Calculated properties

* O_i near the a-Al2O3/a-SiO2 interface, 2.7 Å into the amorphous Al2O3 from interface 1, bonded to 1 Al + 1 Si at charge 0, bonded to 3 Al at charge -2, Fermi level at the VBM of amorphous Al2O3, against O2 molecules: r²SCAN (remark: one site in one model; includes a wider rearrangement of the stack; not converged with the cell's size; not checked against measurements) formation energy of the -2 charge state 1.84 eV
* HCO adsorbed on the Mo(110) surface precovered with 1.7 × 10^14 C6H6/cm², 1.75 nm² cell: r2SCAN+rVV10//rev-vdW-DF2 (remark: the same calculation in rev-vdW-DF2 missed its lab check on clean surfaces) energy of formation from CH4(g), H2O(g) and H2(g) 0.22 eV